First-principles data

crystal & symmetry & functional & remark & E$_f$ [eV/atom] \\
\hline
PbCdMg$_2$ & Pmm2 & TPSS & doubtful: it includes the strain energy of another functional's geometry & 0.0 \\
GaB$_5$N$_3$P$_3$ & P3m1 & rev-vdW-DF2 & - & 0.1 \\
ordered Sn$_{0.5}$Ge$_{0.5}$Te & Pmn2$_1$ & rev-vdW-DF2 & - & -0.2 \\
Ta$_2$Cr$_2$Mg$_2$O$_9$ & C2/c & PBE+U & - & -2.9 \\